DFT results

Formula, Space group, Case, Method, Remark, Result
HfV2NiSi2, R-3m, -, DFT-PBEsol, -, density of states within about 0.2 eV of the Fermi level 1.058 states/eV per atom
β-Nb2C, P-31m, +3.38% shear strain between [11-20] and [1-100], DFT-PBEsol, -, density of states within about 0.2 eV of the Fermi level 0.440 states/eV per atom; energy relative to the unstrained cell 6.385 meV/atom; shear stress 4.282 GPa
Pd5Ag, C2/m, +1% biaxial strain in the (001) plane, DFT-PBEsol, -, "density of states within about 0.2 eV of the Fermi level 1.714 states/eV per atom; energy relative to the unstrained cell 2.816 meV/atom; mean in-plane stress, positive in tension 2.910 GPa"
VWCN, P3m1, under uniaxial strain of +1.6% in the [1-100] direction, DFT (LDA), -, density of states within about 0.2 eV of the Fermi level 0.546 states/eV per atom
HgBeP, P63/mmc, -, DFT (LDA), -, density of states within about 0.2 eV of the Fermi level 0.276 states/eV per atom
HfMoNiGa5, Pmm2, -, DFT-PBEsol, -, density of states within about 0.2 eV of the Fermi level 0.524 states/eV per atom
Sn3S2Se2Te2, P3m1, -, DFT-r2SCAN, -, density of states within about 0.2 eV of the Fermi level 0.210 states/eV per atom
Ba2InP2, Cmc21, +0.5% biaxial strain in the (001) plane, DFT-PBEsol, doubtful, density of states within about 0.2 eV of the Fermi level 0.328 states/eV per atom
W3Ta2MoAl2, Pm, -, DFT (LDA), -, density of states within about 0.2 eV of the Fermi level 0.562 states/eV per atom
Fe4TiSi3, P4/mmm, (001) plane strained biaxially by +2%, TPSS, -, density of states within about 0.2 eV of the Fermi level 0.175 states/eV per atom
NiPd2Sn4, Cm, (010) plane strained biaxially by -3%, DFT-HSE06, -, density of states within about 0.2 eV of the Fermi level 0.323 states/eV per atom
NiAgCu2, P2/m, -, PBEsol+SOC, -, density of states within about 0.2 eV of the Fermi level 0.520 states/eV per atom
CoNi3Ge2, P4mm, cell parameters taken from PtNi3Ge2, DFT-r2SCAN, "doubtful: the cells may be in different spin or electronic states, so their differences needn't come from the stated change", density of states within about 0.2 eV of the Fermi level 0.267 states/eV per atom
Ta6Mo, I4/mmm, -, DFT-r2SCAN, -, density of states within about 0.2 eV of the Fermi level 1.138 states/eV per atom
CaPt2GaPb, P4/nmm, "biaxially strained by -2.4% in the (001) plane, cell otherwise fixed", DFT-r2SCAN, -, "density of states within about 0.2 eV of the Fermi level 0.440 states/eV per atom; mean in-plane stress, positive in tension -5.118 GPa"
Ca3Ag2Ga, P4/mmm, (100) plane strained biaxially by -2%, OFR2, -, density of states within about 0.2 eV of the Fermi level 0.609 states/eV per atom
Mg2PtPd3, Cmmm, (001) plane strained biaxially by +1.5%, DFT (LDA), -, density of states within about 0.2 eV of the Fermi level 0.439 states/eV per atom
Mo2Co2Al, Immm, -, vdW-DF3-opt1, -, density of states within about 0.2 eV of the Fermi level 1.022 states/eV per atom
BaRhSO6, P312, +2.25% shear strain between [0001] and [11-20], DFT-PBEsol, -, density of states within about 0.2 eV of the Fermi level 0.540 states/eV per atom; spin polarisation near the Fermi level -54.03 %; largest spin moment on one atom 0.496 μB; energy relative to the unstrained cell 0.721 meV/atom; shear stress 0.762 GPa
ZrTi2S, Cmcm, -, BEEF-vdW, -, density of states within about 0.2 eV of the Fermi level 0.722 states/eV per atom
ZrIr2Pd, P4/mmm, -, DFT-PBEsol, -, density of states within about 0.2 eV of the Fermi level 0.644 states/eV per atom; mean Fermi velocity 4.835 10⁵ m/s; shear modulus (Hill average) 140.3 GPa; Young's modulus (Hill average) 357.3 GPa; elastic constant C11 407.9 GPa; elastic constant C12 179.6 GPa
VSnSe4, C2/m, -, N12, -, density of states within about 0.2 eV of the Fermi level 0.650 states/eV per atom; spin polarisation near the Fermi level 25.00 %; largest spin moment on one atom 0.640 μB
rutile TaO2, P42/mnm, under uniaxial strain of +2.25% in the [100] direction, v2-sregTM, -, density of states within about 0.2 eV of the Fermi level 0.373 states/eV per atom
CmSe2, Fm-3m, -, PBEsol+U+SOC, -, "density of states within about 0.2 eV of the Fermi level 0.741 states/eV per atom; largest spin moment on one atom 6.566 μB; largest orbital moment on one atom, in size 0.072 μB"